Calculated properties

DFT-HSE06 gives a F(O)-Vac(O) pair in ordered Hf₀.₅Zr₀.₅O₂ [Pc] (an ordered alloy, in its lowest form at each charge) (remark: the supercell may bias an open shell's anisotropy; not checked against measurements) a formation energy relative to the unstrained crystal at -1.5% hydrostatic volume strain, defect charge 0 of -2 meV, a formation energy relative to the unstrained crystal at +1.5% hydrostatic volume strain, defect charge 0 of -4 meV, an E_form(ε_biax = -2%) − E_form(ε_biax = 0), (001) plane, q = 0 of -22 meV, an E_form(ε_biax = +2%) − E_form(ε_biax = 0), (001) plane, q = 0 of -36 meV, a ΔE^f (q = 0, σ ∥ [100], ε = -1%) of -17 meV and a ΔE^f (q = 0, σ ∥ [100], ε = +1%) of 11 meV.
DFT-HSE06 predicts that the Cᵢ defect in 2H-AlN (in its lowest form at each charge) (remark: not checked against measurements) has a ΔE^f (q = +2, EF = Ev, hydrostatic, ΔV/V0 = -1.5%) of 254 meV, a ΔE^f (q = +2, EF = Ev, hydrostatic, ΔV/V0 = +1.5%) of -249 meV, a ΔE_form (-2% biaxial strain, (001) plane, q = +2, EF at VBM) of 14 meV, a ΔE_form (+2% biaxial strain, (001) plane, q = +2, EF at VBM) of -36 meV, a strain-induced shift in formation energy for the lowest-energy defect orientation, uniaxial stress along [100], -1% strain, q = +2, EF = E_VBM of -7 meV and a strain-induced shift in formation energy for the lowest-energy defect orientation, uniaxial stress along [100], +1% strain, q = +2, EF = E_VBM of -1 meV.